First-principles data

ordered Hf$_{0.75}$Ti$_{0.25}$Fe$_2$ (space group R3m, No. 160), -1.5% biaxial strain in the (10-10) plane; PBEsol (remark: doubtful); a-axis length: 4.855 Å; c-axis lattice parameter: 23.30 Å; crystal density: 10.94 g cm⁻³; nearest-neighbor distance averaged over all atoms: 2.506 Å; minimum first-shell coordination distance d$_{min}$ of Hf: 2.741 Å; d$_{max}$ from Hf to its first coordination shell: 2.985 Å
Tl$_3$SbBr$_6$ (space group Fm-3m, No. 225); PBEsol; lowest ω$_{opt}$(Γ) (< 0 if imaginary): -47.43 cm⁻¹